Calculated properties

Formula, Case, Functional, Remark, Result
reaction of H3PO4 with GeH2(OH)–SeGeH3 (model compound for GeSe) that cleaves the Ge–Se linkage in aqueous solution, "with 3 extra water molecules treated explicitly, 1 mol L⁻¹ etchant, direct pathway involving no adduct", ωB97M-V/SMD//B3LYP-D4, "this method missed its lab check; no saddle was found, so a constrained structure stands in for it", "Gibbs energy of activation Δ‡G at 25 °C referenced to the separated reactants (Ge–O bond making, Ge–Se bond breaking) 81.3 kJ/mol"
the reaction HCOOH* → CHOH* + O* on Ru(10-15) precovered with 1.8 (Cp) per nm², 1.69 nm² cell, harmonic transition-state theory on rev-vdW-DF2, this method missed its lab check on clean surfaces' barriers; any barrier to entering the layer is left out, "log10(reaction probability per collision from the gas) at 300 °C, site blocking by the layer ignored -0.6"
"Te-doped GaSb (F-43m, 6.25% of Sb sites substituted, 1.1×10²¹ cm⁻³)", "periodic impurity array (q = 0), undoped r2SCAN+rVV10 latt. params., w/o SOC", TASK on r2SCAN geometries, the same calculation in HSE06 missed its lab check, shift of the absorption onset to higher energy on filling the rigid bands of the undoped host with as many electrons 0.775 eV; optical effective mass for the same electron doping modeled by a rigid Fermi-level shift in the undoped host 0.204 m0; unscreened Drude plasma frequency of the pure host with equivalent rigid-band electron doping 2.73 eV
GaN, "interstitial beryllium atom neighboring a scandium-for-gallium substitution, charge +2, Cs symmetry, local vibrational mode: the 3rd highest of 7, mostly of atoms other than the defect's Be, in a phonon gap", RPBE at r2SCAN's lattice, "its lab check passed, but had no case like this", ω_harm 502 cm^-1
gaseous SiI(OMe)2, name: iododimethoxosilicon, binary-encounter-Bethe (BEB) theory on G0W0 levels//ωB97X-D3(BJ), not checked against measurements, total ionisation cross section σ_ion for 10 eV electrons 0.263 Å²; total ionisation cross section σ_ion for 12 eV electrons 1.38 Å²; total ionisation cross section σ_ion for 15 eV electrons 3.63 Å²; total ionisation cross section σ_ion for 20 eV electrons 7.51 Å²; total ionisation cross section σ_ion for 30 eV electrons 13.0 Å²; total ionisation cross section σ_ion for 50 eV electrons 17.1 Å²
"one Nb atom in Ti(0001) (substitutional site, top surface layer)", -, BEEF-vdW on rescaled rev-vdW-DF2 geometries, "the same calculation in rev-vdW-DF2 missed its lab check on pure metals; magnetic, but relaxed without spin", reaction energy ΔE for host + Nb(s) → Nb-substituted host + Ti(s) 0.34 eV
HfFI3 + HF → HfF2I2 + HI (gas-phase protonolysis), -, transition-state theory with Eckart tunneling on CCSD(T)//ωB97X-D3(BJ), "the same calculation in ωB97M-V missed its lab check on rates; its basis overbinds saddles with such heavy atoms, so the barrier is probably too low", log10(k∞/cm³ molecule⁻¹ s⁻¹) at 100 °C -13.7; log10(k∞/cm³ molecule⁻¹ s⁻¹) at 200 °C -13.5; log10(k∞/cm³ molecule⁻¹ s⁻¹) at 300 °C -13.3; log10(k∞/cm³ molecule⁻¹ s⁻¹) at 400 °C -13.1
ferroelectric orthorhombic ZrO2 (space group Pca21) with 3.12% of the anion sites occupied by N and 3.12% by Cl, "at zero stress, Zr32O60N2Cl2 supercell without domain walls, tensor axes: 1 long axis, 3 along P (P = 0 in fluorite)", r2SCAN+rVV10, not checked against measurements, C11 363 GPa; C22 363 GPa; C33 359 GPa; C23 121 GPa; C13 101 GPa; C12 140 GPa